Computed values

Compound	Case	Functional	Remark	Result
clean TiN(100) surface	surface Ti atom (bonded to 5 N, and to O of the adsorbate; 0.1 Å below the adsorbate-free surface's top heavy atom) beside intact adsorbed iPrOH, coverage = 0.86/nm2	r2SCAN ΔSCF on r2SCAN+rVV10 geometries	its lab check passed, but had no case like this	binding energy offset of the titanium 2p3/2 photoemission peak from the substrate's own peak 0.17 eV; initial-state term of ΔEB(Ti 2p3/2) relative to the substrate line 0.27 eV; final-state contribution to the Ti 2p3/2 core-level shift relative to the substrate peak -0.10 eV
clean C54-TiSi2(001) slab	surface Ti atom (bonded to 8 Si, and to Cl and Si of the adsorbate; 0.1 Å above the adsorbate-free surface's top heavy atom; one of 2 alike) beside reacted Si2Cl6 (split into Cl2Si2 (on Si and Ti), 3 × Cl (on Ti) and Cl (on Si and Ti)), coverage = 0.64/nm2	r2SCAN ΔSCF on r2SCAN+rVV10 geometries	its lab check passed, but had no case like this; the thin slab distorts; the surface is metastable, as it has a lower form; other products may be lower	binding energy offset of the titanium 2p3/2 photoemission peak from the substrate's own peak 0.80 eV; initial-state term of ΔEB(Ti 2p3/2) relative to the substrate line 1.14 eV; final-state contribution to the Ti 2p3/2 core-level shift relative to the substrate peak -0.34 eV
bare anatase TiO2(101)	surface Ti atom (bonded to 5 O, and to O of the adsorbate; 0.7 Å below the adsorbate-free surface's top heavy atom; one of 2 alike) beside reacted hexafluoroacetylacetone (enol) (split into C5HF6O2 (on Ti) and H (on O)), coverage 0.86 per nm²	PBEsol ΔSCF on r2SCAN+rVV10 geometries	its lab check passed, but had no case like this; other products may be lower; less sure, as electrons probably drifted into a level that the hole pulls down; less sure for a transition metal in a compound	binding energy offset of the titanium 2p3/2 photoemission peak from the substrate's own peak -0.04 eV